Compound; Symmetry; System; Theory; Remark; Ionization potential [eV]
InGaPSb; Pmm2; (100) surface, 10.5 Å film; DFT (PBEsol); -; 4.46
rhombohedral CdZn3Se2Te2; R3m; (11-20) surface, 6.3 Å thick; r2SCAN meta-GGA; -; 5.69
orthorhombic InGaAs2; Pmc21; (010) surface, 7.2 Å thick; DFT (PBEsol); -; 4.86
rhombohedral HfTiSnS6; R3; two-dimensional structure, layer number N = 1; r2SCAN+D3(BJ); doubtful; 6.75
orthorhombic BaZnO2 (barium zincate); Pna21; (010) surface, 11.0 Å thick; HSE12; -; 4.82
orthorhombic perovskite calcium ruthenium trioxide; -; (001) surface, 5.3 Å thick; HSE06 hybrid DFT; -; 4.49
trigonal WAlN2; P3m1; (11-20) surface, 6.0 Å thick; r2SCAN meta-GGA; -; 3.85
tetragonal GaMoO4F; P4/nmm; (100) surface, 10.2 Å thick; r2SCAN meta-GGA; -; 8.28